r2SCAN+rVV10 predicts that Mg(10-10) on a NaI(100) substrate (remark: this method failed a lab check: work of separation) has a work of separation of 0.237 J/m². r2SCAN+rVV10 gives NaF(100) on a tetragonal HfO2(001) substrate a work of separation of 0.604 J/m², a shortest distance across of 2.06 Å and an interface dipole of -2.21 eV. r2SCAN+rVV10 with HSE06 band edges gives the BeO(0001)B/trigonal SiO2(10-10) heterointerface, fit 4 a valence offset (film less substrate) of 1.38 eV and a conduction offset (film less substrate) of 3.11 eV. r2SCAN+rVV10 gives Fm-3m SrS(100) on Pm-3m CsBr(100) a work of separation of 0.292 J/m², a shortest distance across of 3.08 Å and an interface dipole of -0.176 eV.